Calculated properties

SrGeN2O8 in #12; MACE-MPA-0 (machine-learned potential) (remark: without LO-TO splitting); highest phonon wavenumber at q = 0 (without LO–TO splitting): 1137 cm^-1
GaAl4Sb5 in I-4m2; hybrid DFT (HSE06); computed lowest direct bandgap: 1.507 eV; vs observed: Al0.8Ga0.2Sb (alloy, F-43m): band gap = 1.49 eV (300 K, cast ingot, p-type 8.6e17 to 2.8e18 cm-3, optical)